First-principles data

* Ag2Nb3(110) surface [I4/mmm], thickness t = 4.7 Å: r2SCAN meta-GGA E_surf 1.69 J m-2
* NbRh(010) surface [P21/m], thickness t = 13.6 Å: DFT-LDA (remark: doubtful: it includes the strain energy of another functional's geometry) E_surf 2.64 J m-2
* CaCu2S2 [P-3m1], (11-20) surface, 11.5 Å film: MACE-MPA-0 (machine-learned potential) E_surf 0.53 J m-2
* Br2ClCs3(10-10) surface [P-3m1], thickness t = 8.7 Å: HSE06 hybrid DFT E_surf 0.24 J m-2